Simulation summary

We ran r²SCAN on a CdIn2GeN4(120) slab in Pmn21, No. 31 and found that its surface energy per unit area is 1.48 J m⁻². When CdAlAsSe in R3m, No. 160 is calculated with r²SCAN, the ΔH_f is -0.68 eV per atom. When ordered Sn0.875Ge0.125O2 in Immm, No. 71 is calculated with r²SCAN (remark: no self-trapped carrier was found), the self-trapping energy E_ST for electrons is 0.00 eV and the electron self-trapping energy at a metal or metalloid site is 0.00 eV. We ran r2SCANh on Ba16AsP7O24N8 in Cm and found that its ΔH_f is -2.56 eV per atom. We ran r²SCAN on Ru4AlGe3 (ruthenium aluminum germanide) in P4/mmm, No. 123 and found that its volume per atom is 13.5 Å³/atom. We ran r²SCAN on Co2Sn3Se3 in R-3 and found that its bulk modulus B is 91 GPa. We ran r²SCAN on BaCaGa4O8 (barium calcium gallium oxide) in Imm2, No. 44 and found that its depth of the hole polaron level is 2.68 eV and its E_ST(h⁺) is 1.004 eV. We ran r²SCAN on the (331) surface plane of Ce-Cu-In compound CeCu2In in Fm-3m, No. 225 and found that its surface energy per unit area is 1.25 J m⁻². When Rb2Ag2HfSe4 (rubidium silver hafnium selenide) in C222, No. 21 is calculated with an optimally tuned hybrid (PBE-based, with a spin-orbit correction), the offset of the lowest direct gap above the band gap, calculated with the optimally tuned hybrid is 0.49 eV. When Gd2Mo2O7 (gadolinium molybdenum oxide) in Fd-3m, No. 227 is calculated with r²SCAN, the volume per atom is 12.6 Å³/atom. When CNGS (Ca3Ga3NbSi2O14) is calculated with HSE06, the electronic part of the relative permittivity (ε_el) is 3.19, the frequency of the softest optical mode at the Brillouin-zone center is 52 cm^-1 and the highest zone-centre vibrational frequency including the LO shift is 1049 cm^-1. We ran r²SCAN on the (010) surface plane of La-Ni compound La2Ni3 in Cmce, No. 64 (spin-unpolarized) and found that its work function Φ is 2.58 eV. We ran the study of a defect (r2SCAN+rVV10, against HSE06's band edges) on tantalum-site vanadium in Ba3TaAs3O in Pnma, No. 62 and found that its E_form (mid-gap Fermi level, growth conditions favoring the defect) is -0.05 eV and its defect formation energy E_f (most stable site, E_F at mid-gap, growth conditions favoring the defect) is -0.05 eV. When the (001) surface plane of Hf3Se2 (hafnium selenide) in I4/mmm, No. 139 is calculated with r2SCAN+rVV10, the work function Φ is 3.98 eV. When aluminum in an interstitial position (Al(i)) in antifluorite Mg2C is calculated with the study of a defect in DD-RSH-CAM (with r2SCAN's lattice and size correction), the min(E_T − E_V, E_C − E_T) for the deepest defect level in DD-RSH-CAM is 0.57 eV. When Sr2NiTaO6 in I4/m (face: (0 0 1)) is calculated with r²SCAN, the {001} Wulff area fraction is 3 %. We ran r²SCAN on LaCoGeN in P4/nmm, No. 129 and found that its volume per atom is 15.9 Å³/atom. We ran a fit to the RPA's screening (on r2SCAN's bands) on BiTa3O9 (bismuth tantalum oxide) in P21/m, No. 11 and found that its inverse screening radius is 1.36 Å⁻¹. We ran HSE06+D3 on BeSnSb2 (beryllium tin antimonide) in I-42d, No. 122 and found that its total magnetic moment per atom is 0.00 μ_B/atom. When Ga2GeTe in I-42d, No. 122 is calculated with PBEsol, the ΔH_f is -0.16 eV per atom. We ran r2SCAN+rVV10 on BaY2Se3 (barium yttrium selenide) in P-3m1, No. 164 and found that its bulk modulus B is 68 GPa. When a D022 TaNi3(001) slab in I4/mmm, No. 139 (spin-unpolarized) is calculated with r²SCAN, the surface energy per unit area is 2.79 J m⁻². We ran r2SCAN+rVV10 on Be2GeSiAs4 in I-4 and found that its calculated E_gap is 0.83 eV. We ran r²SCAN on the (201) surface plane of LuPt2Si (lutetium platinum silicide) in Pnma, No. 62 and found that its work function Φ is 4.28 eV. We ran r²SCAN on the Mg-Hg-Al compound Mg17HgAl11 in Cm, No. 8 and found that its ΔH_f is -0.03 eV per atom. We ran r2SCANh on LiIn(CN2)2 in Pbcn, No. 60 and found that its ΔH_f is -0.29 eV per atom. We ran r²SCAN on a La16Si11Sb(110) slab in P-4, No. 81 and found that its surface energy per unit area is 1.02 J m⁻². We ran r²SCAN on the (10-1) surface plane of Ga2Ti2O7 (gallium titanium oxide) in P2/m, No. 10 and found that its surface energy per unit area is 0.79 J m⁻². When interstitial Se in In4Sn3O12 in P-1 is calculated with r2SCAN, against HSE06's band edges, the deepest defect level measured from the nearest band edge is 1.35 eV. We ran r²SCAN on an ordered Hf0.9375Ti0.0625O2(001) slab in Cm, No. 8 and found that its surface energy per unit area is 1.26 J m⁻². When germanium-site bismuth (Bi(Ge)) in Ag2MgGeSe4 in I-4, No. 82 is calculated with the study of a defect (r2SCAN+rVV10, against HSE06's band edges), the E_form (mid-gap Fermi level, growth conditions favoring the defect) is 1.29 eV. We ran r²SCAN on the Co-Al compound Co5Al6 in Immm, No. 71 and found that its ρ_calc is 5.67 g/cm³, its energy relative to competing phases is 48 meV atom⁻¹, its cohesive energy E_c is 4.56 eV per atom and its D(E_F) is 0.31 per eV per atom.